DFT results

Q: What does r2SCAN give for Be7BP3 in No. 160?
A: The magnetization M is 0.00 μB/atom.